DFT results

## rutile VO2 (P42/mnm)
PBE+U results
near-Fermi-level density of states (DOS, window half-width ≈ 0.2 eV): 0.588 states/eV per atom
electron spin polarization in an energy window around EF: 100 %
largest single-site spin moment (m_max): 1.176 μ_B

## Ta2CN (Imm2, #44)
DFT (PBEsol) results
near-Fermi-level density of states (DOS, window half-width ≈ 0.2 eV): 0.511 states/eV per atom